Calculated properties

Formula & Space group & measured & Functional & Result \\
\hline
iron phosphate (FePO₄) & I4̄ & FePO4 (α, trigonal, P3121): density 3.02 g/cm³ & r2SCAN+U & density 2.51 g/cm^3; decomposition energy (negative if stable) 28 meV per atom \\
SrNb₂O₅ & P2/m & - & r2SCAN+rVV10 & density 5.59 g/cm^3; decomposition energy (negative if stable) 17 meV per atom; E_coh 6.77 eV per atom; density of states at the Fermi energy 0.17 per eV per atom \\
MnTiIrO₆ & P4₂nm & - & r2SCAN+U & density 7.08 g/cm^3; decomposition energy (negative if stable) 39 meV per atom \\
Ca₃Se₄ & P3̄m1 & - & DFT-r2SCAN & density 3.72 g/cm^3; E_coh 4.22 eV per atom \\
Ca₄TiO₅ & R3̄m & - & r2SCAN+U & density 3.67 g/cm^3; decomposition energy (negative if stable) 55 meV per atom \\
Cs₂Cu₂Te₇Se & P2₁ & - & r2SCAN+rVV10 & density 5.55 g/cm^3; decomposition energy (negative if stable) 17 meV per atom; E_coh 2.94 eV per atom \\
Bi2SiSe5 & P21/c & - & r2SCAN+rVV10 & density 6.01 g/cm^3; decomposition energy (negative if stable) 29 meV per atom; E_coh 3.36 eV per atom \\
vanadium ditelluride (VTe₂) & Pa3̄ & - & r2SCAN+rVV10 & density 6.61 g/cm^3; E_coh 3.86 eV per atom \\
MnTi2GeO6 & R-3 & - & r2SCAN+U & density 4.11 g/cm^3; decomposition energy (negative if stable) 50 meV per atom \\
Cu₂HgRuSe₄ & P2₁ & - & r2SCAN+rVV10 & density 7.98 g/cm^3; decomposition energy (negative if stable) 56 meV per atom; E_coh 3.58 eV per atom; density of states at the Fermi energy 0.08 per eV per atom \\
CuPt-ordered InGaP₂ & R3m & - & DFT-r2SCAN & density 4.45 g/cm^3; decomposition energy (negative if stable) 42 meV per atom; E_coh 3.41 eV per atom \\
C₅H₄ & Pm & - & r2SCAN+rVV10 & density 1.74 g/cm^3; E_coh 5.39 eV per atom \\